DFT results

1. glassy InGaZnO<sub>4</sub>, Zn atom (bonded to 4 O; 3.14 Å from the defect) at interstitial H (charge -1; as a hydroxyl; nearest metals Zn at 2.5 Å, Ga at 2.7 Å, Zn at 2.7 Å, In at 2.8 Å and Zn at 2.8 Å): r²SCAN (remark: such values missed their lab check; a learned potential made the glass; metals trap two of the electrons, and in HSE06 such forms are almost never as stable as charge +1; includes a lasting rearrangement of the glass) quadrupole coupling C_Q of ⁶⁷Zn 19.4 MHz, field-gradient asymmetry η 0.45